At the HSE level, a sheet of MoSeTe (two layers, parallel, Se over a hollow) (remark: doubtful) shows a VBM depth below vacuum of 4.4 eV.

At the GGA-PBEsol level, PdPtSe$_{2}$Te$_{2}$ (No. 3) (2/2 SL) shows a formation energy per atom of -0.4 eV atom⁻¹.

According to HSEsol, a sheet of Al2SeS (two layers, parallel, Se over S) (remark: doubtful) has an electron affinity (EA) of 4.0 eV.

According to GGA-PBE, intermetallic Mn$_{2}$NiCuBi$_{2}$ (No. 115) (remark: doubtful: it includes the strain energy of another functional's geometry) has a formation energy per atom of 0.3 eV atom⁻¹.

According to vdW-DF2, a sheet of HfSeTe (two layers, parallel, Te over Hf) (remark: doubtful) has an electron affinity (EA) of 5.0 eV.

According to GGA-PBEsol, Cu3Ga (P63/mmc) has a calculated energy gap of 0.0 eV.

According to GGA-PBEsol, Pb2Sn2S2TeSe (Pm) (1 + 1 superlattice) has a mass per unit volume of 7.052 g/cm3, an average nearest-neighbour interatomic distance of 2.903 Å, a lattice constant a of 7.353 Å, a b of 4.253 Å, a unit cell dimension c of 7.370 Å and a lattice angle β of the conventional cell of 109.5 degrees.

At the GGA-PBEsol level, AgPb (P4/mmm) (3 + 3 superlattice) shows a DOS within ~0.4 eV of E$_{F}$ of 0.412 states/eV per atom, an unscreened plasma energy averaged over polarisation directions of 6.612 eV, a basal-plane Drude plasma energy ħω_p of 7.075 eV, an intraband plasma energy for polarisation parallel to the c axis of 5.574 eV, a direction-averaged ρλ of 11.90 10⁻¹⁶ Ω m² and a ρ$_{0λ}$ within the basal plane of 10.59 10⁻¹⁶ Ω m².

At the LDA+U level, a sheet of cobalt oxide CoO$_{2}$ (bilayer, parallel stacking, O over Co) shows a largest local spin magnetic moment μ$_{spin}$ of 1.075 Bohr magnetons and a binding energy per unit area between the two layers of 0.154 J m-2.

According to GGA-PBEsol, the scandium aluminum gallium nitride Sc$_{2}$AlGaN$_{4}$ (No. 156) (1/1 SL) has a G$_{H}$ of 60.25 GPa, a polycrystalline Young's modulus (Hill) of 160.7 GPa, a C11 of 264.9 GPa, a C12 of 122.5 GPa, a C13 of 126.0 GPa and a C33 of 187.3 GPa.

At the GGA-PBEsol level, Cd$_{3}$SSe$_{2}$TeZn (No. 6) (1/1 SL) (remark: doubtful: the cells may differ in a second way, such as a distortion that only some of them made, so their differences needn't come from the stated change) shows an electron band mass of 0.08 m_0.

At the r²SCAN level, Ta2Nb2C2TeS (Pmm2) (1 + 1 superlattice) shows a formation energy per atom of -0.4 eV atom⁻¹.